Computed values

Calculations on a substitutional S impurity at the Te site in Cd2SeTe [P3m1] (1/9 substitution) with PBEsol yield a substitutional energy of -0.5 eV.

Calculations on the (101) surface of K2MnCl4Br2 [I4/mmm] (17.0 Å thick film) with HSE06 yield a conduction band minimum below the vacuum level of 5.7 eV.